Computed values

CuAgGe$_{2}$N$_{2}$O$_{2}$ (Pm) by MACE-MPA-0 (machine-learned potential) → formation enthalpy -0.57 eV/atom